With r²SCAN, we obtain for LiTbMgWN4 (Pc) a modulus of rigidity of 27 GPa and a modulus of elasticity in tension of 73 GPa.
Calculations on orthorhombic Bi$_{28}$Sn$_{11}$Sr$_{28}$K$_4$ (P222) with r2SCAN+rVV10 yield a modulus of rigidity of 13 GPa and a modulus of elasticity in tension of 33 GPa.
With r²SCAN, we obtain for Li3Pd4Be16Al (I-42m) a modulus of rigidity of 113 GPa and a modulus of elasticity in tension of 261 GPa.
Calculations on ZnAl4As4S (R3m) with r²SCAN yield a modulus of rigidity of 43 GPa and a modulus of elasticity in tension of 108 GPa.
With r2SCAN+rVV10, we obtain for Ba2CaBi2 (Pnma) a modulus of rigidity of 16 GPa and a modulus of elasticity in tension of 40 GPa.
With r²SCAN, we obtain for orthorhombic Re$_2$KCs$_3$N$_6$ (Aem2) a modulus of rigidity of 14 GPa and a modulus of elasticity in tension of 37 GPa.
Calculations on rhombohedral TiB$_2$O$_5$ (R3m) with r2SCAN+U yield a modulus of rigidity of 63 GPa and a modulus of elasticity in tension of 168 GPa.
Calculations on tetragonal Ru$_3$Sr$_7$O$_{13}$ (P4/mmm) with r²SCAN yield a modulus of rigidity of 76 GPa and a modulus of elasticity in tension of 193 GPa.